DFT results

At the r²SCAN ΔSCF on r²SCAN+rVV10 geometries level, an F atom (bonded to Si of the surface) of reacted SiF4 (split into F3Si (on Ge) and F (on Si)) on clean p(2×2)-reconstructed Si0.5Ge0.5(100) surface with asymmetric dimers (surface coverage 0.82 nm⁻²) (remark: its lab check passed, but had no case like this; one random arrangement of the alloy; other products may be lower) shows a core-level F 1s binding energy (from the vacuum level of the adsorbate-free surface, calibrated to one measured line) of 690.40 eV.